DFT results

With r²SCAN, we obtain for ordered Bi2TeO8ICl (Cc) an electron mass (along b) of 1.6 m_e, an electron mass (at 5° from a) of 2.5 m_e and an electron mass (at 5° from the normal to the ab plane) of 8.2 m_e.
Calculations on Eu2ZnNiO6 (P21/c) with r2SCAN+U yield an electron mass (along [10−1]) of 7.4 m_e, an electron mass (at 21° from the normal to the bc plane) of 8.2 m_e and an electron mass (along b) of 11 m_e.
Calculations on La(OH)2Cl (Pnma) with r²SCAN yield an electron mass (along b) of 1.7 m_e, an electron mass (along a) of 4.3 m_e and an electron mass (along c) of 6.0 m_e.
With r2SCAN+U, we obtain for CuGaCrO4 (P4122) an electron mass (in the ab plane) of 6.0 m_e and an electron mass (along c) of 4.8 m_e.